Relaxed structures from a DFT study of Cr on Si's site at the 90° Shockley partial in Si (Fd-3m)

They can include metastable forms and reference structures, such as a clean host or a free molecule. Learned potentials proposed many of the starting structures, and made any amorphous part.

The defect in the dipole's cell (CrSi575, charge -2, net moment 4 μB), relaxed in r2SCAN:
576
Lattice="18.8433 -18.9121 -0.0004 21.0148 18.9121 -0.0003 0 0 15.3992" pbc="T T T"
Si 16.453 -12.989 0.04
Si 23.083 -12.99 0.042
Si 18.67 -12.2 0.036
Si 25.257 -12.153 0.038
Si 11.931 -9.842 0.027
Si 18.64 -9.839 -0.001
Si 14.17 -9.042 -0.001
Si 7.474 -6.651 0.044
Si 9.705 -5.779 0.042
Si 30.734 3.391 0.043
Si 30.726 5.801 0.033
Si 32.952 6.673 0.039
Si 26.257 9.051 0
Si 28.494 9.861 0.027
Si 15.159 12.171 0.03
Si 21.75 12.212 0.031
Si 17.333 13.001 0.032
Si 23.965 13 0.04
Si 21.002 -16.151 0.088
Si 16.547 -15.35 0.076
Si 9.695 -3.362 0.061
Si 31.804 -2.876 0.062
Si 5.062 -2.746 0.093
Si 35.35 2.756 0.086
Si 8.641 2.889 0.121
Si 4.337 3.569 0.091
Si 17.234 15.354 0.074
Si 23.866 15.36 0.076
Si 19.41 16.162 0.083
Si 31.404 -0.577 0.188
Si 4.724 -0.391 0.229
Si 37.925 -0.393 0.167
Si 2.469 0.402 0.164
Si 35.661 0.395 0.215
Si 9.094 0.609 0.5
Si 11.354 0.613 1.464
Si 15.756 -0.393 1.72
Si 24.698 0.386 1.716
Si 13.15 -3.468 1.835
Si 19.906 -3.539 1.842
Si 26.5 -3.535 1.845
Si 15.453 -2.738 1.834
Si 22.143 -2.735 1.833
Si 22.43 -0.386 1.771
Cr 29.536 -0.366 1.781
Si 18.017 0.392 1.777
Si 18.288 2.743 1.83
Si 24.986 2.734 1.836
Si 11.771 2.899 1.797
Si 20.526 3.547 1.841
Si 27.292 3.458 1.844
Si 13.985 3.592 1.817
Si 15.291 -9.84 1.928
Si 21.953 -9.837 1.922
Si 28.516 -9.799 1.873
Si 17.523 -9.054 1.919
Si 24.15 -9.022 1.915
Si 30.72 -6.779 1.863
Si 17.56 -6.69 1.883
Si 24.183 -6.673 1.882
Si 19.794 -5.899 1.877
Si 26.389 -5.883 1.866
Si 13.085 -5.849 1.884
Si 28.674 -2.686 1.861
Si 27.342 5.843 1.887
Si 14.05 5.931 1.853
Si 20.633 5.907 1.874
Si 29.596 6.626 1.949
Si 16.256 6.702 1.873
Si 22.867 6.697 1.883
Si 9.684 6.797 1.869
Si 16.277 9.046 1.907
Si 22.898 9.062 1.917
Si 11.897 9.816 1.87
Si 25.13 9.846 1.928
Si 18.473 9.854 1.916
Si 17.688 -16.142 2.008
Si 19.887 -15.348 2.006
Si 13.082 -13.021 1.971
Si 19.786 -12.991 1.965
Si 15.311 -12.213 1.96
Si 21.985 -12.193 1.961
Si 10.812 -9.021 1.953
Si 10.826 -6.615 1.956
Si 32.897 -5.97 1.954
Si 6.316 -5.881 1.974
Si 32.831 -3.636 2.007
Si 6.243 -3.509 2.006
Si 34.967 -2.771 2.008
Si 8.463 -2.642 2.019
Si 31.934 2.656 1.999
Si 5.433 2.765 2.025
Si 34.165 3.515 2
Si 7.564 3.656 2.034
Si 7.506 5.988 1.968
Si 29.609 9.033 1.952
Si 18.434 12.209 1.952
Si 25.105 12.219 1.959
Si 20.633 13.003 1.96
Si 20.527 15.359 1.999
Si 22.724 16.152 2.007
Si 1.396 -0.4 2.082
Si 34.539 -0.437 2.139
Si 39.003 0.408 2.079
Si 32.23 0.294 2.228
Si 5.793 0.416 2.175
Si 8.075 -0.304 2.363
Si 12.386 -0.299 3.452
Si 27.901 0.263 3.487
Si 14.678 0.401 3.623
Si 29.618 -3.75 3.733
Si 25.408 -2.744 3.747
Si 19.093 -0.399 3.707
Si 25.659 -0.395 3.68
Si 21.348 0.405 3.706
Si 14.997 2.747 3.735
Si 10.771 3.751 3.746
Si 18.635 -9.844 3.848
Si 25.223 -9.826 3.842
Si 20.85 -9.05 3.841
Si 27.419 -9.05 3.802
Si 14.165 -9.048 3.848
Si 14.197 -6.666 3.813
Si 20.881 -6.693 3.807
Si 27.421 -6.731 3.787
Si 29.636 -6.052 3.786
Si 16.452 -5.9 3.803
Si 23.094 -5.889 3.799
Si 16.555 -3.536 3.764
Si 23.195 -3.536 3.767
Si 18.818 -2.75 3.764
Si 12.029 -2.641 3.752
Si 28.357 2.609 3.782
Si 21.614 2.757 3.762
Si 17.22 3.537 3.758
Si 23.877 3.541 3.763
Si 17.324 5.894 3.793
Si 23.974 5.905 3.803
Si 10.778 6.057 3.782
Si 12.996 6.74 3.781
Si 19.539 6.698 3.802
Si 26.229 6.671 3.814
Si 12.996 9.062 3.796
Si 19.569 9.057 3.836
Si 26.256 9.054 3.848
Si 15.192 9.839 3.834
Si 21.784 9.85 3.845
Si 21.001 -16.153 3.937
Si 16.541 -15.354 3.924
Si 16.449 -12.993 3.889
Si 23.081 -12.994 3.891
Si 18.665 -12.204 3.884
Si 25.254 -12.16 3.886
Si 11.924 -9.851 3.877
Si 7.475 -6.651 3.893
Si 9.705 -5.779 3.892
Si 9.696 -3.362 3.91
Si 5.063 -2.747 3.942
Si 35.342 2.752 3.932
Si 30.693 3.364 3.898
Si 4.335 3.566 3.94
Si 30.705 5.785 3.885
Si 32.937 6.659 3.891
Si 28.494 9.86 3.876
Si 15.156 12.174 3.871
Si 21.75 12.211 3.88
Si 17.331 13.003 3.881
Si 23.966 13 3.888
Si 17.23 15.357 3.927
Si 23.867 15.36 3.925
Si 19.407 16.162 3.928
Si 31.744 -2.888 3.953
Si 37.907 -0.395 3.994
Si 2.467 0.4 4.012
Si 35.631 0.389 4.036
Si 8.643 2.889 3.971
Si 4.724 -0.392 4.078
Si 31.19 -0.619 4.268
Si 9.098 0.609 4.349
Si 28.962 -0.615 5.326
Si 11.357 0.613 5.313
Si 15.755 -0.392 5.571
Si 18.016 0.392 5.629
Si 24.622 0.41 5.613
Si 11.772 2.899 5.647
Si 28.518 -9.801 5.723
Si 30.731 -6.789 5.717
Si 17.558 -6.691 5.733
Si 24.159 -6.697 5.728
Si 19.79 -5.9 5.728
Si 26.363 -5.928 5.708
Si 13.085 -5.849 5.734
Si 26.421 -3.591 5.675
Si 13.15 -3.468 5.685
Si 19.899 -3.541 5.696
Si 28.636 -2.91 5.652
Si 15.452 -2.738 5.684
Si 22.132 -2.737 5.689
Si 22.382 -0.384 5.651
Si 18.288 2.742 5.68
Si 24.962 2.753 5.696
Si 20.524 3.547 5.691
Si 27.263 3.489 5.7
Si 13.986 3.592 5.667
Si 14.051 5.931 5.702
Si 20.632 5.907 5.724
Si 27.331 5.866 5.745
Si 16.257 6.702 5.721
Si 22.866 6.698 5.732
Si 9.685 6.795 5.718
Si 11.901 9.807 5.723
Si 13.084 -13.019 5.819
Si 19.781 -12.996 5.814
Si 15.311 -12.21 5.809
Si 21.98 -12.201 5.81
Si 15.29 -9.839 5.777
Si 21.943 -9.847 5.771
Si 17.523 -9.054 5.769
Si 10.811 -9.021 5.803
Si 24.139 -9.04 5.763
Si 10.826 -6.615 5.806
Si 32.907 -5.976 5.803
Si 6.317 -5.881 5.822
Si 31.938 2.662 5.846
Si 34.164 3.52 5.846
Si 7.506 5.987 5.817
Si 29.591 6.628 5.802
Si 16.277 9.047 5.754
Si 29.607 9.035 5.803
Si 22.898 9.062 5.766
Si 25.13 9.848 5.777
Si 18.474 9.853 5.765
Si 18.434 12.208 5.8
Si 25.105 12.219 5.808
Si 20.633 13.003 5.809
Si 20.527 15.36 5.846
Si 17.684 -16.145 5.854
Si 19.883 -15.352 5.853
Si 32.843 -3.642 5.86
Si 6.245 -3.509 5.855
Si 34.972 -2.757 5.86
Si 8.464 -2.642 5.868
Si 1.387 -0.401 5.926
Si 38.987 0.404 5.915
Si 5.434 2.765 5.874
Si 7.564 3.656 5.883
Si 22.724 16.151 5.855
Si 34.57 -0.413 5.992
Si 5.798 0.416 6.022
Si 32.271 0.311 6.117
Si 8.078 -0.304 6.211
Si 12.386 -0.298 7.304
Si 28.024 0.305 7.333
Si 25.735 -0.396 7.49
Si 14.68 0.402 7.477
Si 27.421 -6.732 7.635
Si 29.64 -6.056 7.634
Si 23.098 -5.887 7.65
Si 29.641 -3.752 7.598
Si 16.552 -3.536 7.617
Si 23.201 -3.53 7.616
Si 18.813 -2.75 7.619
Si 25.422 -2.742 7.595
Si 12.03 -2.64 7.603
Si 19.077 -0.398 7.57
Si 21.322 0.41 7.579
Si 14.997 2.748 7.587
Si 28.385 2.651 7.612
Si 21.605 2.761 7.619
Si 17.221 3.535 7.609
Si 23.866 3.552 7.624
Si 10.77 3.75 7.596
Si 17.324 5.892 7.642
Si 10.778 6.056 7.633
Si 12.997 6.736 7.633
Si 12.999 9.056 7.649
Si 16.451 -12.99 7.738
Si 23.081 -12.994 7.74
Si 18.667 -12.202 7.734
Si 25.255 -12.161 7.736
Si 11.927 -9.847 7.726
Si 18.636 -9.842 7.698
Si 25.223 -9.827 7.692
Si 27.42 -9.052 7.651
Si 14.167 -9.046 7.698
Si 20.851 -9.049 7.691
Si 14.197 -6.664 7.663
Si 20.883 -6.69 7.657
Si 7.474 -6.649 7.744
Si 16.452 -5.899 7.654
Si 9.705 -5.778 7.742
Si 30.719 3.378 7.75
Si 30.713 5.795 7.737
Si 23.968 5.914 7.659
Si 19.54 6.696 7.654
Si 26.222 6.684 7.671
Si 32.944 6.666 7.74
Si 19.57 9.055 7.685
Si 26.253 9.063 7.702
Si 15.195 9.835 7.683
Si 21.785 9.849 7.696
Si 28.493 9.863 7.727
Si 15.163 12.169 7.721
Si 21.751 12.21 7.728
Si 17.336 13.002 7.73
Si 23.967 12.998 7.738
Si 21.002 -16.153 7.784
Si 16.546 -15.35 7.772
Si 9.696 -3.361 7.761
Si 31.768 -2.888 7.802
Si 5.064 -2.747 7.79
Si 37.92 -0.394 7.848
Si 35.347 2.757 7.78
Si 8.641 2.889 7.821
Si 4.336 3.566 7.788
Si 17.235 15.356 7.773
Si 23.869 15.359 7.772
Si 19.411 16.161 7.778
Si 4.727 -0.392 7.921
Si 2.472 0.4 7.851
Si 35.655 0.396 7.895
Si 31.31 -0.606 8.153
Si 9.094 0.608 8.2
Si 29.07 -0.619 9.16
Si 11.353 0.613 9.164
Si 15.754 -0.392 9.428
Si 24.68 0.404 9.443
Si 26.436 -3.583 9.525
Si 13.15 -3.467 9.536
Si 19.905 -3.538 9.546
Si 28.654 -2.901 9.506
Si 15.452 -2.738 9.537
Si 22.141 -2.734 9.54
Si 22.419 -0.384 9.488
Si 18.015 0.393 9.493
Si 18.287 2.744 9.535
Si 24.975 2.751 9.54
Si 11.771 2.899 9.497
Si 20.524 3.548 9.55
Si 27.275 3.485 9.546
Si 13.984 3.593 9.519
Si 15.293 -9.835 9.627
Si 21.947 -9.843 9.621
Si 28.518 -9.801 9.575
Si 17.526 -9.052 9.619
Si 24.143 -9.036 9.613
Si 30.734 -6.788 9.569
Si 17.56 -6.688 9.584
Si 24.166 -6.692 9.578
Si 19.794 -5.898 9.579
Si 26.372 -5.922 9.558
Si 13.086 -5.848 9.584
Si 14.049 5.933 9.556
Si 20.631 5.908 9.578
Si 27.337 5.864 9.588
Si 16.257 6.699 9.57
Si 22.865 6.699 9.59
Si 9.685 6.795 9.569
Si 16.279 9.042 9.602
Si 22.897 9.063 9.62
Si 11.902 9.808 9.573
Si 25.129 9.849 9.633
Si 18.475 9.851 9.613
Si 18.439 12.206 9.648
Si 17.692 -16.14 9.701
Si 19.889 -15.348 9.702
Si 13.09 -13.014 9.669
Si 19.786 -12.992 9.663
Si 15.317 -12.207 9.659
Si 21.984 -12.198 9.659
Si 10.813 -9.019 9.653
Si 10.826 -6.613 9.656
Si 32.914 -5.983 9.652
Si 6.315 -5.88 9.674
Si 32.856 -3.651 9.711
Si 6.242 -3.508 9.706
Si 34.985 -2.76 9.709
Si 8.462 -2.641 9.719
Si 31.956 2.658 9.702
Si 5.432 2.765 9.724
Si 34.176 3.525 9.696
Si 7.563 3.656 9.733
Si 7.505 5.987 9.668
Si 29.595 6.634 9.652
Si 29.608 9.038 9.652
Si 25.104 12.22 9.662
Si 20.637 13.001 9.657
Si 20.534 15.358 9.693
Si 22.729 16.151 9.703
Si 1.407 -0.4 9.768
Si 39.021 0.411 9.754
Si 34.617 -0.41 9.855
Si 5.79 0.415 9.873
Si 32.333 0.313 10.011
Si 8.072 -0.304 10.062
Si 12.381 -0.298 11.154
Si 28.077 0.308 11.16
Si 25.779 -0.392 11.335
Si 14.672 0.402 11.327
Si 25.44 -2.736 11.448
Si 19.107 -0.398 11.42
Si 21.37 0.403 11.433
Si 14.995 2.747 11.437
Si 10.769 3.752 11.446
Si 18.641 -9.837 11.548
Si 25.225 -9.824 11.543
Si 14.17 -9.042 11.548
Si 20.856 -9.044 11.542
Si 27.422 -9.047 11.502
Si 14.2 -6.661 11.513
Si 20.89 -6.685 11.507
Si 27.426 -6.726 11.488
Si 29.645 -6.046 11.485
Si 16.456 -5.897 11.505
Si 23.105 -5.881 11.5
Si 29.654 -3.742 11.458
Si 16.558 -3.534 11.467
Si 23.215 -3.524 11.466
Si 18.823 -2.748 11.47
Si 12.027 -2.641 11.453
Si 28.403 2.653 11.458
Si 21.619 2.757 11.47
Si 17.217 3.539 11.461
Si 23.883 3.538 11.479
Si 17.322 5.896 11.494
Si 23.976 5.904 11.51
Si 10.777 6.058 11.484
Si 12.994 6.744 11.486
Si 19.537 6.699 11.505
Si 26.232 6.667 11.526
Si 12.994 9.067 11.506
Si 19.568 9.058 11.537
Si 15.197 9.828 11.531
Si 21.783 9.852 11.548
Si 21 -16.152 11.636
Si 16.558 -15.342 11.621
Si 16.459 -12.983 11.588
Si 23.081 -12.992 11.591
Si 18.674 -12.197 11.583
Si 25.255 -12.159 11.587
Si 11.93 -9.843 11.576
Si 7.473 -6.65 11.594
Si 9.704 -5.778 11.592
Si 9.694 -3.362 11.611
Si 31.788 -2.89 11.65
Si 5.062 -2.746 11.643
Si 35.365 2.766 11.628
Si 30.732 3.388 11.595
Si 4.335 3.566 11.64
Si 30.72 5.802 11.585
Si 32.95 6.671 11.59
Si 26.257 9.052 11.554
Si 28.493 9.863 11.577
Si 15.169 12.158 11.568
Si 21.75 12.213 11.581
Si 17.341 12.996 11.578
Si 23.965 13.001 11.59
Si 17.248 15.348 11.619
Si 23.866 15.362 11.625
Si 19.422 16.159 11.623
Si 37.972 -0.391 11.684
Si 2.463 0.4 11.71
Si 35.738 0.413 11.722
Si 8.64 2.89 11.671
Si 4.721 -0.391 11.778
Si 31.342 -0.607 12.007
Si 9.092 0.609 12.05
Si 29.103 -0.587 13.023
Si 11.351 0.613 13.015
Si 15.754 -0.392 13.27
Si 22.474 -0.386 13.349
Si 18.015 0.393 13.33
Si 24.765 0.382 13.328
Si 11.77 2.898 13.347
Si 28.518 -9.794 13.427
Si 30.724 -6.761 13.436
Si 17.566 -6.684 13.434
Si 24.173 -6.685 13.429
Si 19.801 -5.894 13.429
Si 26.378 -5.909 13.409
Si 13.085 -5.848 13.434
Si 26.455 -3.569 13.382
Si 13.15 -3.468 13.385
Si 19.917 -3.535 13.397
Si 28.672 -2.873 13.363
Si 15.452 -2.738 13.384
Si 22.158 -2.731 13.394
Si 18.288 2.744 13.381
Si 24.997 2.735 13.397
Si 27.3 3.448 13.416
Si 20.526 3.548 13.394
Si 13.983 3.592 13.368
Si 27.349 5.84 13.446
Si 14.05 5.931 13.404
Si 20.632 5.908 13.425
Si 16.255 6.703 13.423
Si 22.866 6.698 13.436
Si 9.685 6.8 13.42
Si 11.896 9.829 13.43
Si 13.101 -13.003 13.518
Si 19.785 -12.992 13.515
Si 15.325 -12.199 13.508
Si 21.984 -12.196 13.511
Si 15.299 -9.829 13.477
Si 21.95 -9.841 13.471
Si 10.813 -9.019 13.503
Si 17.53 -9.047 13.469
Si 24.146 -9.031 13.463
Si 10.826 -6.614 13.506
Si 32.921 -5.996 13.496
Si 6.315 -5.881 13.524
Si 34.994 -2.766 13.546
Si 31.977 2.683 13.542
Si 34.191 3.54 13.544
Si 7.506 5.99 13.518
Si 29.599 6.632 13.502
Si 16.277 9.047 13.458
Si 29.609 9.037 13.502
Si 22.898 9.062 13.468
Si 25.13 9.847 13.48
Si 18.474 9.853 13.466
Si 18.436 12.207 13.502
Si 25.105 12.219 13.51
Si 20.633 13.004 13.511
Si 20.528 15.361 13.549
Si 17.689 -16.142 13.557
Si 19.887 -15.349 13.555
Si 32.872 -3.674 13.55
Si 6.242 -3.508 13.556
Si 8.462 -2.642 13.569
Si 1.394 -0.399 13.635
Si 39 0.407 13.629
Si 5.433 2.767 13.575
Si 7.563 3.658 13.584
Si 22.725 16.153 13.558
Si 34.703 -0.407 13.652
Si 5.792 0.417 13.724
Si 32.477 0.36 13.762
Si 8.073 -0.304 13.912
Si 12.384 -0.298 15.003
Si 25.908 -0.405 15.226
Si 28.309 0.202 15.158
Si 14.676 0.401 15.174
Si 27.429 -6.709 15.342
Si 29.632 -5.982 15.347
Si 16.556 -3.534 15.314
Si 23.231 -3.523 15.32
Si 18.819 -2.749 15.314
Si 25.459 -2.729 15.312
Si 12.028 -2.641 15.302
Si 19.096 -0.398 15.256
Si 21.352 0.404 15.257
Si 28.441 2.603 15.332
Si 14.996 2.747 15.285
Si 21.618 2.757 15.313
Si 17.219 3.537 15.308
Si 23.882 3.539 15.319
Si 10.769 3.751 15.295
Si 17.323 5.894 15.343
Si 10.777 6.057 15.332
Si 12.995 6.74 15.332
Si 12.995 9.061 15.349
Si 25.228 -9.817 15.393
Si 20.856 -9.044 15.392
Si 27.423 -9.033 15.353
Si 14.2 -6.662 15.362
Si 20.894 -6.685 15.358
Si 16.455 -5.897 15.353
Si 23.11 -5.879 15.352
Si 29.636 -3.657 15.359
Si 23.976 5.904 15.354
Si 19.538 6.698 15.353
Si 26.232 6.667 15.368
Si 19.569 9.057 15.387
Si 15.193 9.836 15.387
Si 21.784 9.851 15.396
